Computed values

Calculations on K$_{2}$PdSe$_{2}$ (Immm, #71) with r2SCAN's bands fitted to HSE06's (with spin-orbit coupling) yield a band gap of the bands used, in HSE06 with spin-orbit coupling of 1.62 eV. With r2SCAN's bands fitted to HSE06's (with spin-orbit coupling), we obtain for Sr$_{5}$As$_{3}$Cl (P6$_{3}$/mcm, #193) a band gap of the bands used, in HSE06 with spin-orbit coupling of 1.16 eV. With r2SCAN's bands fitted to HSE06's (with spin-orbit coupling), we obtain for Sc$_{2}$SnTe$_{4}$ (Pnma, #62) (temperature: 300, bands: hse06, carriers: holes, doping: 19) a band gap of the bands used, in HSE06 with spin-orbit coupling of 0.89 eV. Calculations on MgAl2GeN4 (Pmn21) (temperature: 300, bands: hse06, carriers: holes, doping: 19) with r2SCAN's bands fitted to HSE06's (with spin-orbit coupling) yield a band gap of the bands used, in HSE06 with spin-orbit coupling of 4.84 eV.